GGA-PBE predicts that ordered SrHf₀.₅Ti₀.₅O₃ in #123 has a lattice constant a of 4.059 Å, a lattice constant c of 8.049 Å, a density of 6.230 g/cm³, a mean distance to the nearest neighbour of 2.153 Å, a shortest distance from Ti to its first shell of neighbours of 1.934 Å and a longest distance from Ti to its first shell of neighbours of 2.030 Å.